First-principles data

CCSD(T)//ωB97X-D3(BJ) predicts that MgH(NH2)(g) dissociating to MgH(g) and NH2(g) (remark: not checked against measurements) has a bond dissociation energy D_0 of 3.66 eV.